B on Si's site next to S on Si's site in diamond cubic Si in Fd-3m (charge 0, C3v symmetry, local vibrational mode: the only one, 2-fold degenerate) was studied in HSE06 at r²SCAN's lattice, where its harmonic wavenumber (64-site cell, one k-point) equals 722 cm-1.
The band of the antisymmetric Si-O stretch of O bonded to Hf and two Si (the higher in wavenumber of 2 such; one mode per cell) at the reacting site after the step HfCl4 → HfCl3* + Cl* on bare α-quartz SiO2(0001), closed by siloxane bridges (1.4 nm² cell) was studied in r²SCAN+rVV10 (remark: such values missed their lab check in r2SCAN+rVV10; the product may have lower forms), where its harmonic wavenumber equals 1071 cm-1.